Simulation summary

formula	system	theory	E_HOMO at R = 0.7 Å [eV]	E_HOMO at R = 0.8 Å [eV]	E_HOMO at R = 0.9 Å [eV]	E_HOMO at R = 1 Å [eV]	E_HOMO at R = 1.1 Å [eV]	E_HOMO at R = 1.2 Å [eV]
an isolated pair of neutral Cl and Re atoms	lowest electronic state found	scalar-relativistic r2SCAN	-5.11	-5.45	-4.90	-4.69	-4.73	-4.47